Simulation summary

[BEEF-vdW] Ca₆Zn₂N (space group Fm3̄m): formation energy = -0.35 eV/atom
[vdW-DF2] FeCo₂Zn (space group Fm3̄m) (remark: doubtful: it includes the strain energy of another functional's geometry): formation energy = -0.01 eV/atom